1. TiTaSb (space group I4/mmm), +3.6% shear strain between [001] and [110]: DFT-PBEsol density of states within about 0.2 eV of the Fermi level 0.622 states/eV per atom, energy relative to the unstrained cell 2.399 meV/atom, shear stress 1.149 GPa